compound; space group; functional; remark; enthalpy of formation [eV per atom]
tetragonal ScAuAg; I4mm; DFT-HSE06; -; -0.62
rhombohedral Be₅SSe₄; R3m; DFT-PBEsol; -; -0.86
ScIn2AlN4; Cmmm; WC; doubtful: it includes the strain energy of another functional's geometry; -0.82
chalcopyrite BeSiAs₂; I4̄2d; DFT-PBEsol; -; -0.20
tetragonal LaAuAlSi₂; I4mm; PET-OMat-S (machine-learned potential); -; -0.54
PdSO4; C2/c; DFT-PBEsol; -; -1.03
orthorhombic TaNbP₂; Pmm2; DFT-r2SCAN; -; -1.07
tetragonal LaRhAl₄Si₂; P4/mmm; SG4; -; -0.66
cubic ZrPtGe; F4̄3m; DFT-r2SCAN; -; -1.14
tetragonal HgP₂; I4₁22; optB88-vdW; doubtful: it includes the strain energy of another functional's geometry; 0.09
trigonal Ti₂NbAl₉; P3̄m1; SCAN; doubtful: it includes the strain energy of another functional's geometry; -0.37
rhombohedral Ge₅S₄Se; R3̄m; N12; -; -0.14